* potassium lead bismuth bromide KPbBiBr6 (space group #163): r2SCAN+rVV10 shifted to the HSE06 gap long-wavelength index of refraction 2.04, electronic dielectric constant 4.17, real part of the complex refractive index at 589 nm 2.14, birefringence Δn at long wavelengths 0.027, 589 nm birefringence 0.033, Abbe number 15
* La3FeAu (space group C2/m): DFT (r2SCAN) ⟨μ_spin(Fe)⟩ within atomic spheres 2.51 μ_B
* Na3PO4·3H2O (space group #146): r2SCAN shifted to the HSE06 gap refractive index perpendicular to the c axis at 589 nm 1.52, refractive index n in the crystallographic c direction at λ = 589 nm 1.54
* rubidium bismuth molybdenum oxide RbBiMo2O8 (space group #14): DFT (r2SCAN) volume per atom 15.5 A^3/atom
* Hf-Ag-Au-Zn compound HfAgAuZn (space group #216): DFT (r2SCAN) reflectance (λ = 450 nm) 41 %, reflectance (λ = 550 nm) 39 %, reflectance (λ = 633 nm) 56 %, reflectance (λ = 650 nm) 58 %
* cesium lithium cerium sulfide CsLiCeS3 (space group #11): r2SCAN+rVV10 occupied S 3p band centre relative to the VBM -1.17 eV
* Cr-Fe-Ni compound CrFeNi (space group #107): DFT (r2SCAN) magnetic moment at the Cr site -2.39 μ_B, magnetic moment at the Fe site 2.99 μ_B, magnetic moment at the Ni site -0.37 μ_B
* V-Co-Ir compound VCo5Ir6 (space group #71): DFT (r2SCAN) volume per atom 12.8 A^3/atom